First-principles data

According to DFT (PBEsol), InGaBP3 (space group P3m1, no. 156) ([0001] axis strained uniaxially by -3%) (remark: without LO-TO splitting) has a highest-frequency Γ mode without LO–TO splitting of 751 1/cm.
According to DFT (PBEsol), CsKSbH (space group P3m1) has a formation enthalpy of -0.3 eV atom⁻¹.
According to DFT (PBEsol), TiTa2B4 (space group Immm, no. 71) has a lowest optical-branch frequency at the BZ center (negative for an imaginary mode) of 155.0 1/cm, a λ of 0.194 and a conduction-electron mean free path at room temperature of 20.49 nm.
According to PET-OMat-S (machine-learned potential), AuSnBi (space group F-43m, no. 216) (remark: without LO-TO splitting) has a highest-frequency Γ mode without LO–TO splitting of 91 1/cm.